{"formula": "GaMnVC", "sg": "P63mc", "xc": "GGA-PBEsol", "unit cell dimension a [Å]": 2.895, "cell parameter along the c axis [Å]": 12.36, "density ρ [g/cc]": 6.946, "average nearest-neighbour interatomic distance [Å]": 2.119}
{"formula": "Ta2Mg2O7", "sg": "C2/m", "case": "uniaxial [100] strain of -1.5%, laterally clamped", "xc": "GGA-PBEsol", "direction-averaged hole mass mh (harmonic mean) [m0]": 1.567, "median optical transition energy [eV]": 8.448, "elastic strain energy [meV atom⁻¹]": 2.600, "uniaxial tensile stress (negative in compression) [GPa]": -3.882}
{"formula": "NiLaCd2", "sg": "Cmcm", "xc": "r²SCAN", "density of states within about 0.2 eV of the Fermi energy [states/eV per atom]": 0.458}
{"formula": "RuSmGe", "sg": "P4/nmm", "case": "at the lattice parameters of SmFeGe", "xc": "N12", "total magnetic moment per atom [μB per atom]": 2.04}
{"formula": "Ta3W2Mo", "sg": "Cmmm", "case": "+1% biaxial strain in the (100) plane", "xc": "GGA-PBEsol", "calculated band gap [eV]": 0.00}
{"formula": "SrMg5Bi4", "sg": "P-3m1", "xc": "SevenNet-l3i5 (machine-learned potential)", "bulk modulus K [GPa]": 35}
{"formula": "SnCdGePAs", "sg": "P1", "xc": "PET-MAD-S 1.6 (machine-learned potential)", "remark": "without LO-TO splitting", "ω_max(Γ) [cm^-1]": 329}
{"formula": "Pd3Cr", "sg": "I4/mmm", "xc": "TM", "total magnetic moment per atom [μB per atom]": 0.77}